Q: What does r²SCAN+SOC give for tantalum at the vanadium position (Ta(V)) (site 2 of 2) in hexagonal V4InC2Sb (P-6m2) (substitution level 1/16)?
A: The near-Fermi-level density of states (DOS, window half-width ≈ 0.4 eV) is 0.723 states/eV per atom.

Q: What does PBEsol give for the neutral sulfur vacancy (V(S)) (next to 1 Ta and 2 Zr) in orthorhombic ZrTa2MoS8 (zirconium tantalum molybdenum sulfide) (Pmm2) (24-atom host supercell)?
A: The near-Fermi-level density of states (DOS, window half-width ≈ 0.4 eV) is 0.460 states/eV per atom, the cell spin magnetic moment is 0.000 μ_B and the largest local spin magnetic moment μ_spin is 0.000 μ_B.

Task: estimate the PBEsol result for orthorhombic Sr-Pd-In compound SrPdIn (Pnma).
Answer: near-Fermi-level density of states (DOS, window half-width ≈ 0.4 eV) 0.516 states/eV per atom

Task: estimate the PBEsol result for rhombohedral Sc-Zr-Ni-Sn compound ScZr4Ni5Sn5 (R3m).
Answer: near-Fermi-level density of states (DOS, window half-width ≈ 0.4 eV) 0.561 states/eV per atom

Q: What does PBEsol give for Al substituting for Ge in Hf4SnGe (P4/mcc) (12.5% Al)?
A: The near-Fermi-level density of states (DOS, window half-width ≈ 0.4 eV) is 0.530 states/eV per atom.

Task: estimate the HSE06 result for Pt substituting for Fe in YFe2SiP (I4mm) (1 in 10).
Answer: near-Fermi-level density of states (DOS, window half-width ≈ 0.4 eV) 0.303 states/eV per atom

Task: estimate the MVS result for LiVSi2O6 pyroxene.
Answer: near-Fermi-level density of states (DOS, window half-width ≈ 0.4 eV) 0.340 states/eV per atom, spin polarisation near the Fermi level 100 % and largest local spin magnetic moment μ_spin 1.806 μ_B

Q: What does r²SCAN give for orthorhombic W-Ru-Ni compound W4Ru3Ni (Fmmm)?
A: The near-Fermi-level density of states (DOS, window half-width ≈ 0.4 eV) is 0.692 states/eV per atom.

Q: What does r²SCAN+SOC give for a neutral interstitial helium atom (He(i)) in orthorhombic Nb-W-Rh compound Nb14WRh (Cmmm) (32-atom host supercell)?
A: The near-Fermi-level density of states (DOS, window half-width ≈ 0.4 eV) is 0.928 states/eV per atom.

Task: estimate the r²SCAN+SOC result for a neutral native silicon interstitial (Si(i)) in tetragonal Ba5GaSi2 (barium gallium silicide) (I4/mcm) (32-atom host supercell).
Answer: near-Fermi-level density of states (DOS, window half-width ≈ 0.4 eV) 0.724 states/eV per atom

Q: What does BLYP give for CuMo15N16 (P3m1)?
A: The near-Fermi-level density of states (DOS, window half-width ≈ 0.4 eV) is 0.429 states/eV per atom.

Q: What does rVV10 give for tetragonal Ti4P5 (titanium phosphide) (I4/m)?
A: The near-Fermi-level density of states (DOS, window half-width ≈ 0.4 eV) is 0.462 states/eV per atom.

Task: estimate the r²SCAN+rVV10 result for manganese at the ruthenium position (Mn(Ru)) in cubic Ta-Cr-Ru compound Ta2CrRu (Fm-3m) (substitution level 1/8).
Answer: near-Fermi-level density of states (DOS, window half-width ≈ 0.4 eV) 0.364 states/eV per atom

Task: estimate the MS-B86bl result for a neutral scandium antisite on the rhodium site (Sc(Rh)) (site 2 of 2) in tetragonal Sc-Fe-Rh compound Sc4FeRh3 (I4/mmm) (32-atom host supercell) (remark: doubtful: the average over energy may be far from the value at the Fermi level itself, and can even change the other way).
Answer: near-Fermi-level density of states (DOS, window half-width ≈ 0.4 eV) 0.412 states/eV per atom

Task: estimate the AM05 result for HfV3Al2C2 (P3m1).
Answer: near-Fermi-level density of states (DOS, window half-width ≈ 0.4 eV) 0.532 states/eV per atom

Task: estimate the r²SCAN result for tetragonal Cu2SiTe4 (I-42m).
Answer: near-Fermi-level density of states (DOS, window half-width ≈ 0.4 eV) 0.597 states/eV per atom

Task: estimate the PBEsol result for Pd11Au4In9 (Cmmm).
Answer: near-Fermi-level density of states (DOS, window half-width ≈ 0.4 eV) 0.365 states/eV per atom

Task: estimate the N12 result for gold at the palladium position (Au(Pd)) in trigonal PdNi3GeSi (P3m1) (substitution level 1/6).
Answer: near-Fermi-level density of states (DOS, window half-width ≈ 0.4 eV) 0.490 states/eV per atom

Q: What does HSE06 give for a neutral native magnesium interstitial (Mg(i)) in tetragonal Sr2MgIr4Sb3 (strontium magnesium iridium antimonide) (P-4m2) (30-atom host supercell)?
A: The near-Fermi-level density of states (DOS, window half-width ≈ 0.4 eV) is 0.308 states/eV per atom.

Task: estimate the r²SCAN result for monoclinic Mg-Tl-In-Ga compound Mg6TlIn3Ga6 (C2).
Answer: near-Fermi-level density of states (DOS, window half-width ≈ 0.4 eV) 0.359 states/eV per atom

Q: What does PBEsol give for carbon at the nitrogen position (C(N)) (site 5 of 8) in trigonal WMo2CrN4 (tungsten molybdenum chromium nitride) (P3m1) (C doping level: 12.5%) (remark: doubtful: the average over energy may be far from the value at the Fermi level itself, and can even change the other way)?
A: The near-Fermi-level density of states (DOS, window half-width ≈ 0.4 eV) is 0.424 states/eV per atom.

Task: estimate the r²SCAN result for barium at the strontium position (Ba(Sr)) in orthorhombic Sr-Ag-Ga-Sn compound Sr2Ag4GaSn3 (C222) (substitution level 1/6).
Answer: near-Fermi-level density of states (DOS, window half-width ≈ 0.4 eV) 0.440 states/eV per atom

Task: estimate the HSE12s result for arsenic at the germanium position (As(Ge)) (next to 2 Ge, 4 Hf and 3 Zr) in orthorhombic ordered Hf0.5Zr0.5Ge (Pmc21) (substitution level 1/16).
Answer: near-Fermi-level density of states (DOS, window half-width ≈ 0.4 eV) 0.269 states/eV per atom

Task: estimate the LDA result for a neutral cobalt antisite on the gallium site (Co(Ga)) (8-fold site) in orthorhombic Sr-Co-Ga compound SrCo2Ga5 (Immm) (32-atom host supercell).
Answer: near-Fermi-level density of states (DOS, window half-width ≈ 0.4 eV) 0.687 states/eV per atom, spin polarisation near the Fermi level -9.32 %, cell spin magnetic moment 1.859 μ_B and largest local spin magnetic moment μ_spin 1.092 μ_B